DFT results

zinc-blende Si0.5Ge0.5 (110) in F-43m, No. 216 (hydrogen-terminated film, 5.9 Å thick) was studied in PW91, where its electron affinity equals 3.23 eV.

KHS (100) in P2_1/m, No. 11 (thickness t = 8.4 Å) was studied in PBE+D3, where its electron affinity equals 1.40 eV.

An isolated sheet of ordered GaTe0.5Se0.5 in R3m, No. 160 (layer count 1) was studied in HSE06@PBE (remark: doubtful), where its electron affinity equals 3.48 eV.

An isolated sheet of tolbachite (CuCl2) in C2/m, No. 12 (layer count 1) was studied in GGA-PBE, where its electron affinity equals 6.37 eV.

Within r²SCAN, cubic CdS (110) in F-43m, No. 216 (thickness t = 18.5 Å) is found to have an electron affinity of 4.47 eV. Experimentally, CdS (P63mc) has an electron affinity of 4.5 eV.

Within r2SCAN+rVV10, an isolated sheet of SnTiS4 in Cm, No. 8 (layer count 1) is found to have an electron affinity of 6.38 eV.

In2NP (11-20) in P3m1, No. 156 (thickness t = 5.7 Å) was studied in PBE+D3(BJ), where its electron affinity equals 4.56 eV.

Within HSE06@PBE, rock-salt PbSe (001) in Fm-3m, No. 225 (thickness t = 6.1 Å) is found to have an electron affinity of 3.01 eV. In the lab, PbSe (Fm-3m) shows an electron affinity of 4.2 eV.

An isolated sheet of ordered Hf0.75Zr0.25S2 was studied in rev-vdW-DF2, where its electron affinity equals 5.54 eV.

NaKSe (110) in F-43m, No. 216 (thickness t = 5.2 Å) was studied in HSE06@PBE, where its electron affinity equals 1.55 eV.

Within rSCAN, CuPt-ordered InP0.5As0.5 (11-20) (thickness t = 6.3 Å) is found to have an electron affinity of 4.53 eV.

Within GGA-PBEsol, NiCs2O2 (110) in I4/mmm, No. 139 (thickness t = 12.3 Å) is found to have an electron affinity of 2.70 eV.

Cd4As2S (11-20) in P3m1, No. 156 (thickness t = 6.7 Å) was studied in r²SCAN, where its electron affinity equals 3.99 eV.

trirutile MgSb2O6 (100) (thickness t = 9.5 Å) was studied in PBE0@PBE, where its electron affinity equals 5.71 eV.

monoclinic ZrO2 (010) in P2_1/c, No. 14 (thickness t = 10.4 Å) was studied in GGA-PBEsol, where its electron affinity equals 1.54 eV. Experimentally, ZrO2 (phase not stated) has an electron affinity of 2.5 eV.

Zn2CaSb2 (11-20) in P-3m1, No. 164 (thickness t = 4.4 Å) was studied in GGA-PBE, where its electron affinity equals 3.28 eV.